BiCuCa (P63mc); DFT (PBEsol); heat of formation -0.50 eV per atom
Zn2Ni4Ti3Hf3 (I4mm), I4mm order with 78% unlike pairs; DFT (r2SCAN); heat of formation -0.29 eV per atom
Sc6Se5 (C2/m); DFT (PBEsol); heat of formation -1.51 eV per atom
AlPt2Ti (Fm-3m); PET-OMat-S (machine-learned potential); heat of formation -0.93 eV per atom
GaYCl6 (R-3); SevenNet-0 (machine-learned potential); heat of formation -1.69 eV per atom
BAl4NAs4 (Imm2); DFT (r2SCAN); heat of formation -0.28 eV per atom
ZnSbP (P3m1); hybrid DFT (HSE06); heat of formation 0.14 eV per atom
TaRb2Br6 (Fm-3m); DFT (r2SCAN); heat of formation -1.61 eV per atom
Pt2ZrSe4Te2 (P3m1); r2SCAN-L (remark: doubtful: it includes the strain energy of another functional's geometry); heat of formation -0.67 eV per atom
Al2GaIn2N5 (I-4m2); DFT (LDA) (remark: doubtful: it includes the strain energy of another functional's geometry); heat of formation -0.86 eV per atom
La4SbP2Te (P2/m); MS0; heat of formation -1.64 eV per atom
Ni6Pt5PdCo2Mn2 (Fmm2); DFT (r2SCAN); heat of formation -0.25 eV per atom
Al3Ag3Y3SrBa2 (Imm2); SevenNet-0 (machine-learned potential); heat of formation -0.15 eV per atom
Sn3Ti2 (Fdd2); DFT (PBEsol); heat of formation -0.21 eV per atom
CdSbO2F (P21/m); vdW-DF2; heat of formation -1.72 eV per atom
LuPo (P63/mmc); PET-MAD-S 1.6 (machine-learned potential); heat of formation -0.78 eV per atom
Ni2FePt12 (I4/m); SevenNet-0 (machine-learned potential); heat of formation -0.03 eV per atom
In2Ag8Sb (C2/m); DFT (PBEsol); heat of formation 0.06 eV per atom
MoNiMn2O6 (R3); DFT (PBEsol) (remark: doubtful); heat of formation -1.55 eV per atom
InB2NAs2 (P3m1); DFT (LDA) (remark: doubtful: it includes the strain energy of another functional's geometry); heat of formation -0.02 eV per atom
ZrScP2 (Imma); MS-B86bl (remark: doubtful: it includes the strain energy of another functional's geometry); heat of formation -1.48 eV per atom
NiCo6Fe2Sc3 (R-3m); DFT (PBEsol); heat of formation -0.26 eV per atom
LaScH2I4 (C2/m); rVV10; heat of formation -1.39 eV per atom
Co6FeSb (P4/mmm); DFT (r2SCAN) (remark: doubtful: it includes the strain energy of another functional's geometry); heat of formation 0.11 eV per atom
GaZnNi4N2 (P-6m2); PET-OMat-S (machine-learned potential); heat of formation 0.15 eV per atom
IrAgCu2Co4 (P3m1); DFT (LDA) (remark: doubtful: it includes the strain energy of another functional's geometry); heat of formation 0.44 eV per atom
ordered Sn0.1Ge0.3Si0.6 (Imm2); DFT (r2SCAN); heat of formation 0.06 eV per atom
Sn6AuAg2Ni3Pd3 (R3); vdW-DF2 (remark: doubtful: it includes the strain energy of another functional's geometry); heat of formation 0.08 eV per atom
Mn2CuSe4 (C2/m); DFT (PBEsol); heat of formation -0.34 eV per atom
LaLiSe2 (R-3m); RPA@r2SCAN (remark: doubtful: it includes the strain energy of another functional's geometry); heat of formation -1.89 eV per atom
W2Sn2S3Se5 (P3m1); DFT (LDA) (remark: doubtful: it includes the strain energy of another functional's geometry); heat of formation -0.33 eV per atom
SnP2 (Pa-3); TM; heat of formation -0.07 eV per atom